## (0001)-oriented beta-Si3N4 with 6.0 OH plus 6.0 NH per nm² of surface, recoil ejection of Si(OH) from the surface, Si(OH) launched as a whole with 22.09 eV along the outward normal, its Si having 3 bonds to surface N and lying 1.31 Å below the outermost atom, 1.50 nm² surface cell, T = 0 K, single trajectory
r2SCAN molecular dynamics results
maximum restoring force on Si(OH): 9.16 eV/Å
increase in Si(OH) height at maximum force F_max: 1.17 angstrom
polar emission angle of Si(OH) on clearing the surface: 39 degrees
parallel kinetic energy E∥ of Si(OH) on clearing the surface: 1.57 eV
rotation-vibration kinetic energy of the Si(OH) fragment as it breaks free of the surface: 0.18 eV
Ek(slab) when the Si(OH) gets clear of the surface: 3.37 eV